First-principles data

## Ge(100)-(2×1), with one H on each dimer atom, etch step (*Ge)2(*GeH)GeH + HF(g) → (*Ge)2GeHF + *GeH2 (HF breaking the Ge-Ge dimer bond), 1.28 nm² cell
r2SCAN+rVV10 results
Ge-F distance at the transition state (a bond that the reaction forms): 2.31 Å
Ge-H distance at the transition state (a bond that the reaction forms): 2.10 Å
fluorine–hydrogen separation in the transition state for the bond that breaks: 0.99 Å
scissile Ge–Ge bond length in the transition-state geometry: 3.32 Å
lower limit for the imaginary reaction-coordinate frequency of the activated complex: 203 cm-1